Simulation summary

Crystal & Space group & Theory & Remark & Energy of mixing from Hf2ZrS2Se4 and Hf2ZrS2Te4 in the C2/m structure [meV/atom] \\
\hline
ZrHf$_2$S$_2$TeSe$_3$ & Cm, No. 8 & r2SCAN+D3(BJ) & - & 6.706 \\
Hf2ZrS2Te3Se & Cm & HSE06+D3(BJ) & doubtful: it includes the strain energy of another functional's geometry & 0.223 \\
ZrHf$_2$S$_2$Te$_2$Se$_2$ & C2/m, No. 12 & rMS-RPBEl & doubtful: it includes the strain energy of another functional's geometry & 4.600 \\